Computed values

- amorphous InGaZnO4 of low density (5.24 g/cm³), Zn atom (bonded to 3 O; 2.57 Å from the defect) at an O vacancy (charge 0; the missing O was bonded to 2 In and 2 Zn; nearest metals In at 2.1 Å, In at 2.1 Å, Zn at 2.5 Å, Zn at 2.6 Å and Ga at 3.7 Å): HSE06 on r2SCAN geometries (remark: such values missed their lab check; a learned potential made the glass; includes a lasting rearrangement of the glass) quadrupole coupling C_Q of ⁶⁷Zn 48.3 MHz